When the (111) surface of antifluorite Mg2Ge (Fm-3m) (14.7-Å-thick slab) is calculated with GGA-PBEsol, the calculated smallest direct gap is 0.807 eV. In the lab, bulk Mg2Ge (fluorite, Fm-3m) shows a smallest direct gap of 1.6 eV (Γ15 to Γ1 transition, from optical spectra). We ran HSE on the (010) surface of HfZrS4 (P21/m) (7.5 Å film) and found that its calculated smallest direct gap is 2.058 eV.